First-principles data

Compound, Symmetry, Method, Energy of mixing from Ta2RuCo5 and Ta2RuNi5 in the Cmmm structure [meV/atom], Poisson's ratio (Hill average), Longitudinal speed of sound in a polycrystal [km/s], Transverse speed of sound in a polycrystal [km/s], Elastic Debye temperature [K]
intermetallic Ta2RuCo2Ni3, Amm2, GGA-PBEsol, -1.671, 0.291, 5.739, 3.115, 449.2